First-principles data

the reaction Ru(cyclo[C(CHCH3)CHCHCHCH])(dmpd)* → Ru(dmpd)* + cyclo[C(CHCH3)CHCHCHCH]* on Ru(0001) (dmpd: 2,4-dimethylpentadienyl) was studied in rev-vdW-DF2 (remark: this method missed its lab check; the barrier may be far too high, as the path may not begin at the reactant's lowest pose), where its transition-state energy relative to the adsorbed reactant equals 0.76 eV.

Interstitial C in 2H-MoSe2 (space group P63/mmc) was studied in r2SCAN+rVV10 with HSE06 band edges (remark: a lower state may be missing; a further charge may be stable), where its upper limit of the stable charge-state range equals 0.00 e and its lowest thermodynamically stable charge state equals -2 e.

Within r2SCAN+rVV10 in VASP, Hf(MeCp)2Me(OMe) adsorbed on Si0.5Ge0.5(100)-(2×1), with one H on each dimer atom (coverage 0.41 per nm², intact) (remark: not checked against measurements; one random arrangement of the alloy) is found to have an adsorption energy, defined as E(adsorbate/surface) − E(surface) − E(free adsorbate) of -0.67 eV.

inward H diffusion at Cu(111) (the most weakly bound atom of an adsorbed layer of 15.8 H atoms/nm² (8 per cell), with the others left on the surface, from its most stable site up to 2.15 Å deep to that 2.15 to 4.3 Å deep, no tunneling) was studied in rev-vdW-DF2 + harmonic transition-state theory (remark: not checked against measurements; metastable, as a structure with another adatom moved lies lower; the saddle leads to a state with another adatom moved), where its decadic logarithm of the 200 °C rate coefficient in s⁻¹ equals 10.6, its decadic logarithm of the 300 °C rate coefficient in s⁻¹ equals 11.1 and its decadic logarithm of the 400 °C rate coefficient in s⁻¹ equals 11.3.

An In atom (with a share of the trapped electrons; neighbours O at 2.06, 2.13 and 2.22 Å; nearest metal Zn at 2.92 Å; 5.11 Å from the defect) at interstitial H (charge -1; as a hydroxyl; nearest metals Zn at 2.3 Å, In at 2.6 Å, In at 2.7 Å, In at 2.8 Å and Ga at 2.9 Å) in amorphous InGaZnO4 of low density (4.75 g/cm³) was studied in HSE06 ΔSCF on r2SCAN geometries (remark: not checked against measurements; a learned potential made the glass; metals trap two of the electrons, and in HSE06 such forms are almost never as stable as charge +1; includes a lasting rearrangement of the glass; without the cell's charged background, about 0.2 eV higher per unit of positive charge), where its E_B(In 3d) − ⟨E_B(In 3d, defect-free film)⟩ equals -0.53 eV.

The etch step (*Si)GeF3 + HF(g) → *SiH + GeF4(g) (HF breaking the last Ge-Si back bond; once the site has reacted with 2 F2; Ge in place of the reacting Si atom) on mono-F-terminated Si(100)-(2×1) (one F bonded to each dimer atom) (1.18 nm² cell) was studied in HSE06-D3(BJ)//r2SCAN+rVV10 (remark: r2SCAN+rVV10 missed its lab check on barriers), where its ΔE‡ relative to the adsorbed state equals 2.23 eV, its relative energy of the transition state, with the separated reactants as zero equals 1.94 eV, its reverse activation energy from the adsorbed products equals 2.26 eV and its overall barrier height with desorption, max(E_j − E_i) for state j after state i equals 2.23 eV.

Within PBEsol with a finer k-mesh on r2SCAN+rVV10 geometries, a shorted capacitor of polar (Pca21) ZrO2 (001) between W(110) electrodes (8 cation planes thick, bcc W strained to fit the film, abrupt single-domain model, polarization counted from cubic fluorite) (remark: the same calculation in r2SCAN+rVV10 missed its lab check; includes any change in the interface's bonding) is found to have an n-type Schottky barrier for P away from the electrode relative to P toward it of -0.13 eV.

Within HSE06 on r2SCAN+rVV10 geometries, aluminum and niobium co-doped o-HfO2 (Pbcn), dopant contents 3.12% Al and 3.12% Nb of cation sites (stress-free, one quasi-random Hf30AlNbO64 cell) (remark: not checked against measurements) is found to have an energy relative to the polar o-phase (Pca2_1) of -23.8 meV per formula unit.

a missing O atom near the interface of noncrystalline Al2O3 with the β-Ga2O3(-201) surface (0.7 Å into the amorphous Al2O3 from interface 2, at a site bonded to 2 Al + 2 Ga) was studied in HSE06 hybrid DFT (remark: one site in one model), where its total spin moment in charge state 0 equals 0.00 μB and its smallest Ga-Ga interatomic distance across the vacant site (charge state 0) equals 2.71 Å.

Within vdW-DF2, ZrCp(NMe2)3 adsorbed on TiN(111), with a full layer of O in the places of the next N, and H on one O in three (coverage 0.62 per nm², reacted: ZrC11H24N3 (with H from the surface, unbound)) (remark: not checked against measurements; an idealized termination; other products may be lower) is found to have a reactive adsorption energy E_ads vs. gas-phase adsorbate (more negative = stronger binding) of -1.62 eV.

Within transition-state theory with Eckart tunneling on ωB97M-V//ωB97X-D3(BJ), the gas-phase reaction Si(OCH3)3(CH2CH2CH3) + Si(NH2)4 → Si(NH2)(OCH3)2(CH2CH2CH3) + Si(NH2)3(OCH3) (second reactant: a molecular model of an amino group; surface modeled: silicon nitride) (remark: not checked against measurements; a lower saddle may exist) is found to have a log10 of the high-pressure-limit rate constant (cm³ molecule⁻¹ s⁻¹) at 100 °C of -28.0, a log10 of the high-pressure-limit rate constant (cm³ molecule⁻¹ s⁻¹) at 200 °C of -25.8, a log10 of the high-pressure-limit rate constant (cm³ molecule⁻¹ s⁻¹) at 300 °C of -24.3 and a log10 of the high-pressure-limit rate constant (cm³ molecule⁻¹ s⁻¹) at 400 °C of -23.3.

The reaction O-H* + HfCp(NMe2)3 → O-Hf(C5H5)(NMe2)2* + HNMe2 (HfCp(NMe2)3 = (cyclopentadienyl)tris(dimethylamido)hafnium) at a full inhibitor layer of (dimethylamino)trimethylsilane (bound by SiMe3(NMe2) + H* → SiC3H9* + C2H7N; 2.8 per nm²) on non-crystalline SiO2 with 4.1 surface OH groups per square nanometer (1.45 nm² cell, gas at 10 Pa) was studied in transition-state theory on rev-vdW-DF2//r2SCAN+rVV10 (remark: not checked against measurements; a spectator ligand has slipped on or left its metal; from a constrained structure, not a true saddle; one patch of a glass that a learned potential made; the slab has a lower form; with estimated vibrations), where its log10 of the back-reaction rate constant in s⁻¹ at 250 °C equals 8.6.

CaCu5-type Cu5Y was studied in TASK (remark: not checked against measurements), where its ballistic conductance per unit area across the (0001) plane equals 0.980 ×10¹⁵ S/m², its ballistic conductance per unit area across the (10-10) plane equals 0.589 ×10¹⁵ S/m², its ballistic conductance per unit area across the (11-20) plane equals 0.620 ×10¹⁵ S/m², its ballistic conductance per unit area across the (10-11) plane equals 0.883 ×10¹⁵ S/m² and its average Sharvin conductance per unit area over all plane orientations equals 0.775 ×10¹⁵ S/m².

Within HSE06 hybrid DFT, the V_N-H_i complex in h-BN (space group P63/mmc) (at the measured lattice, charge -1, spin 1/2, about Cs symmetry, nucleus: H with 1 B at 1.17 Å, part of the defect, 2.28 Å from the atom with the most spin) is found to have a ¹H A-tensor principal component of least magnitude of -0.20 MHz, a ¹H principal hyperfine coupling constant (intermediate in magnitude) of -5.04 MHz and a largest-magnitude principal value of the ¹H hyperfine tensor of 9.18 MHz.

Within r2SCAN-D4//PBE0-D3(BJ), the gas-phase reaction InCl2(NH2) → InCl2 + NH2 (remark: not checked against measurements) is found to have a bond dissociation enthalpy at 298 K of 266.7 kJ mol⁻¹.

the Al-terminated θ-CuAl2(001) surface with one Al atom at 4.7 Å depth replaced by O (O relaxes off the site) was studied in RPBE on rescaled rev-vdW-DF2 geometries (remark: the same calculation in rev-vdW-DF2 missed its lab check on pure metals), where its E_sub (O from H2O(g) − H2(g), Al to Al(s)) equals -0.11 eV.